PBEsol gives CN3Ti4 (No. 12) (+0.8% [100] uniaxial strain) a DOS within ~0.2 eV of EF of 0.358 states/eV per atom, a strain-induced change in total energy of 0.842 meV per atom and a uniaxial tensile stress (negative in compression) of 3.717 GPa.